DFT results

| compound | space group | system | theory | result |
|---|---|---|---|---|
| FeCoNi2B4 | Pmm2 | Pmm2 order with 40% unlike pairs | DFT (LDA) | density of electronic states g(E) within roughly 0.4 eV on either side of the Fermi level 0.471 states/eV per atom; degree of spin polarisation around E_F -6.82 %; maximum local spin moment 1.215 μ_B |
| Mo5N6Ti | P-3m1 | - | r2SCAN+SOC | density of electronic states g(E) within roughly 0.4 eV on either side of the Fermi level 0.612 states/eV per atom |